Computed values

Q: What does r2SCAN molecular dynamics give for the recoil ejection of F from the surface of initially bare cubic TaN(100), then modified (added F: 2.6 per nm²) (6.326 eV primary knock-on atom F in the topmost position, 1 F–Ta bond to the slab, directed along the normal toward vacuum, 0.77 nm² cell, 0 K, one simulation) (remark: the fragment may still share charge with the slab where its flight was stopped)?
A: The potential energy change ΔV at 6.99 fs along the trajectory is 1.33 eV, the potential energy change ΔV at 15.15 fs along the trajectory is 2.80 eV, the potential energy change ΔV at 23.18 fs along the trajectory is 3.67 eV, the potential energy change ΔV at 34.36 fs along the trajectory is 4.27 eV and the potential energy change ΔV at 46.91 fs along the trajectory is 4.59 eV.

Task: estimate the r2SCAN molecular dynamics result for one impact of a neutral 15 eV Ar atom on F-modified Si(100) (13.5 F nm⁻² added to the bare p(2×2) buckled-dimer reconstruction) (θi = 0°, aim point 0.1 Å off the centre of the largest gap between the top atoms, impact parameters 1.44 Å to F (0.5 Å below the top) and 0.89 Å to Si (3.5 Å below the top), T = 0 K, depth zero at the host's topmost atom and positive inward) (remark: one trajectory, not a mean).
Answer: potential energy change ΔV at 1.3 fs along the trajectory -0.02 eV, potential energy change ΔV at 8.9 fs along the trajectory 0.00 eV, potential energy change ΔV at 16.6 fs along the trajectory 0.22 eV, potential energy change ΔV at 24.3 fs along the trajectory 1.18 eV, potential energy change ΔV at 32.6 fs along the trajectory 2.74 eV and potential energy change ΔV at 41.7 fs along the trajectory 2.24 eV

Q: What does r2SCAN molecular dynamics give for one impact of a neutral 5 eV F atom on isolated graphene monolayer (incident along the normal, aimed at a point 0.1 Å from the highest C atom, on a line that passes 0.10 Å from C at the top and 1.36 Å from C at the top, slab at 0 K, depths below the host's highest atom, negative above it) (remark: the total energy wasn't well conserved; one trajectory, not a mean)?
A: The potential energy change ΔV at 1.1 fs along the trajectory is -1.29 eV, the potential energy change ΔV at 8.9 fs along the trajectory is -1.56 eV, the potential energy change ΔV at 16.7 fs along the trajectory is -1.40 eV, the potential energy change ΔV at 24.7 fs along the trajectory is 3.11 eV, the potential energy change ΔV at 32.6 fs along the trajectory is 0.40 eV and the potential energy change ΔV at 53 fs along the trajectory is 1.33 eV.

Task: estimate the r2SCAN molecular dynamics result for the recoil ejection of Cl from the surface of initially bare Al(111), then modified (added Cl: 1.2 per nm²) (kick along the outward normal to the Cl atom, which has 1 Cl-Al bond to the surface and is outermost, 0.83 nm² cell at 0 K, one trajectory after a recoil of 4.799 eV) (remark: the fragment may still share charge with the slab where its flight was stopped).
Answer: potential energy change ΔV at 104.15 fs along the trajectory 3.60 eV